## clean GaAs(110) slab, surface As atom (bonded to 3 Ga and As; 0.2 Å below the adsorbate-free surface's top heavy atom) beside reacted N2O (split into N2 (with no bond to the surface) and O (on Ga)), adsorbate coverage of 0.74 per nm²
r2SCAN ΔSCF on r2SCAN+rVV10 geometries results
remark: its lab check passed, but had no case like this; other products may be lower
ΔBE(As 3d5/2) vs. the substrate peak: 0.50 eV
initial-state contribution to the As 3d5/2 core-level shift relative to the substrate peak: 0.54 eV
screening component of the substrate-referenced arsenic 3d5/2 binding-energy shift: -0.04 eV

## clean InAs(110) slab, surface As atom (bonded to 3 In, and to Al of the adsorbate; 0.2 Å below the adsorbate-free surface's top heavy atom; one of 2 alike) beside the adsorbed product of the step AlMe3 → AlMe2* + Me*, adsorbate coverage of 0.64 per nm²
PBEsol ΔSCF on r2SCAN+rVV10 geometries results
remark: its lab check passed, but had no case like this; the product may have lower forms
ΔBE(As 3d5/2) vs. the substrate peak: -0.03 eV